- a-InGaZnO (In:Ga:Zn = 1:4:1), O atom (bonded to 1 In and 2 Ga at 1.85 to 2.21 Å), defect-free quenched configuration #7: r2SCAN (remark: such values missed their lab check; a learned potential made the glass) C_Q(¹⁷O) 5.35 MHz, quadrupole asymmetry parameter η 0.41
- a-InGaO (In:Ga = 1:5), O atom (bonded to 3 Ga; 2.41 Å from the defect) at an O vacancy holding one H (charge -1; as H on metal; the missing O was bonded to 3 Ga; nearest metals Ga at 1.6 Å, Ga at 1.8 Å, Ga at 2.5 Å, Ga at 3.4 Å and Ga at 3.6 Å): HSE06 on r²SCAN geometries (remark: such values missed their lab check; a learned potential made the glass; metals trap two of the electrons, and in HSE06 such forms are almost never as stable as charge +1) C_Q(¹⁷O) 5.78 MHz
- a-InGaZnO (In:Ga:Zn = 2:3:1), O atom (bonded to 2 In and 2 Ga; 2.82 Å from the defect) at an O vacancy (charge 0; the missing O was bonded to 2 In and 2 Ga; nearest metals Ga at 1.6 Å, In at 1.8 Å, In at 2.5 Å, Ga at 2.8 Å and Zn at 2.9 Å): HSE06 on r²SCAN geometries (remark: such values missed their lab check; a learned potential made the glass) C_Q(¹⁷O) -3.01 MHz
- a-GaZnO (Ga:Zn = 1:1), O atom (bonded to 2 Ga and 1 Zn at 1.84 to 2.01 Å), defect-free quenched configuration #6: HSE06 on r²SCAN geometries (remark: such values missed their lab check; a learned potential made the glass) C_Q(¹⁷O) 5.88 MHz